{"formula": "aqueous species Fe(C3H4N2)3(H2O)3³⁺", "case": "octahedral, sextet, ligand bound by 3 ring N, protonated at ring N ×3; ligand, in any protonation state: imidazole", "xc": "B3LYP-D4/C-PCM with 12 explicit outer waters", "average Fe–N(ring) bond length [Å]": 2.089, "average Fe–O distance to the coordinated water molecules [Å]": 2.059, "number of solute–H···OH₂ hydrogen bonds to the outer waters": 7, "n_HB accepted from outer-shell waters": 0.00}